hexagonal Pt₆Ge₂Si [P-6, hexagonal], -0.8% equibiaxial strain in (11-20)
functional: MACE-MPA-0 (machine-learned potential)
strain energy per atom: 0.460 meV atom⁻¹
mean biaxial stress (tension positive): -0.608 GPa

rhombohedral Ga₃B₂As₄Sb [R3m, rhombohedral], +2% (0001) biaxial strain, out-of-plane dimension fixed
functional: PET-OMAD-S (machine-learned potential)
strain energy per atom: 7.742 meV atom⁻¹
mean biaxial stress (tension positive): 3.036 GPa

orthorhombic perovskite KNbO₃, +1% [100] uniaxial strain
functional: PET-OMAD-S+D3(BJ) (machine-learned potential)
strain energy per atom: 1.172 meV atom⁻¹
σ_uniaxial (tensile > 0): 3.075 GPa

monoclinic Fe₃Ni₃Se₈ [C2/m, monoclinic], -4.5% (001) biaxial strain, out-of-plane dimension fixed
functional: MACE-MPA-0 (machine-learned potential)
strain energy per atom: 36.86 meV atom⁻¹
mean biaxial stress (tension positive): -9.036 GPa

tetragonal Hf₅C₂N₃ [I4/mmm, tetragonal], under uniaxial strain of +2.4% in the [001] direction, other dimensions fixed
functional: PET-OMat-S (machine-learned potential)
strain energy per atom: 9.490 meV atom⁻¹
σ_uniaxial (tensile > 0): 10.06 GPa

cubic WO₃ [Pm-3m, cubic], -2% [001] uniaxial strain
functional: rev-vdW-DF2
strain energy per atom: 11.50 meV atom⁻¹
σ_uniaxial (tensile > 0): -13.86 GPa

monoclinic TaVO₅ [P2₁/m, monoclinic], +4.5% shear, axes [100] and [010]
functional: PET-OMAD-S (machine-learned potential)
strain energy per atom: 2.903 meV atom⁻¹
τ_shear: 2.092 GPa

monoclinic AlTaO₄ [C2/m, monoclinic], -0.75% equibiaxial strain in (001)
functional: PET-MAD-S 1.6+D3(BJ) (machine-learned potential)
strain energy per atom: 1.701 meV atom⁻¹
mean biaxial stress (tension positive): -3.161 GPa